Simulation summary

Crystal, System, Theory, Remark, "Energy barrier to polarisation reversal, ΔEb [meV per formula unit]"
polar orthorhombic (Pca21) HfO2 with Y on 12.5% of the cation sites and compensating vacancies on 3.12% of the O sites, "(001) film with εxx = εyy = -2% in the film plane, one Hf28Y4O62 SQS supercell, all polar units switched together via the tetragonal phase", HSE06 on r2SCAN+rVV10 geometries, not checked against measurements, 37.8